Calculated properties

clean surface of amorphous HfO2, etch step *OH + *OH → *O + H2O(g) (H2O forming from OH and a neighbouring OH; once the site has reacted with 2 HBr), A = 1.19 nm² per surface cell | HSE06-D3(BJ)//r²SCAN+rVV10 (remark: not checked against measurements; a higher saddle may lie on the way; one patch of a glass that a learned potential made; the initial surface may have a lower form) | max_(i<j) (E_j − E_i) along the reaction path, including desorption: 1.70 eV
H migration toward the Al-terminated (110) face of Al3Ti from below, H_sub → H_ads between lowest-energy sites, starting depth ≤ 2.15 Å, weakest-bound of 7 adatoms per cell (10.0 nm⁻²), the rest coadsorbed | RPBE on rescaled rev-vdW-DF2 geometries (remark: not checked against measurements) | overall activation energy (no ZPE): 0.14 eV